Computed values

compound & case & method & E$_{vac}$ − E$_{F}$ [eV] \\
\hline
AlB2-type ScZn$_{2}$(11$\bar{2}$0) & 4.3 Å slab & r²SCAN+rVV10 & 4.01 \\